DFT results

- rhombohedral NaLi₂Ac₃Sb₃H₃ (R3, rhombohedral): PBEsol electron band mass 0.28 m_0
- tetragonal MgMnNi₄Au₂N₂ (I4/mmm, tetragonal): r²SCAN (remark: not the ground state) net magnetization 0.37 Bohr magnetons per atom
- HfTiN (P4/nmm): r²SCAN c-axis resistivity–mean free path product 54.01 10⁻¹⁶ Ω m²
- NbAsS (Immm), +3% uniaxial strain along [001], other dimensions held: SevenNet-0 (machine-learned potential) minimum optical phonon frequency ω_min at the Γ point (imaginary modes negative) 73.02 cm-1
- trigonal TaWMo₂N₄ (P3̄m1, trigonal), under 3 GPa: vdW-DF2 DOS near EF (about ±0.2 eV) 0.340 states/eV per atom
- orthorhombic Rb₂PdOSe (Imm2, orthorhombic), shear strain of +3.6% between the [010] and [001] directions: HSE06 calculated band-gap energy 2.23 eV
- tetragonal HfMo₅ (P4/mmm, tetragonal): BEEF-vdW minimum optical phonon frequency ω_min at the Γ point (imaginary modes negative) 82.60 cm-1
- monoclinic Bi₂Sb₂S₂Te₃Se (Cm, monoclinic): HSE06+D3(BJ) calculated band-gap energy 0.78 eV
- trigonal CsRb₃K₂As₂ (P3m1, trigonal), +2% uniaxial strain parallel to [0001]: r²SCAN mean atomic volume 42.2 A^3/atom
- hexagonal Sr₂ZnCuAs₂ (P6̄m2, hexagonal): PET-MAD-S 1.6 (machine-learned potential) minimum optical phonon frequency ω_min at the Γ point (imaginary modes negative) 53.92 cm-1
- rhombohedral KNaBa₂Br₆ (R3, rhombohedral), under biaxial strain of +0.75% in the (0001) plane: HISS calculated band-gap energy 6.14 eV
- Zr3Se4Te2 (P3m1): optB88-vdW heat of formation -1.24 eV/atom
- orthorhombic Co₄Ni (Immm, orthorhombic), under biaxial strain of -1.2% in the (100) plane: PET-OMat-S (machine-learned potential) E_strain 3.643 meV/atom, mean in-plane normal stress in the tension-positive convention -4.500 GPa
- monoclinic NbAu₄ (C2/m, monoclinic): SevenNet-l3i5 (machine-learned potential) heat of formation -0.05 eV/atom
- trigonal ZrTaSnSe₆ (P3m1, trigonal): r²SCAN DOS near EF (about ±0.2 eV) 0.293 states/eV per atom
- orthorhombic In₃GaPAs₃ (Amm2, orthorhombic): r²SCAN+D4 (remark: doubtful: the gap is so narrow that the bands may be crossed or inverted) calculated band-gap energy 0.11 eV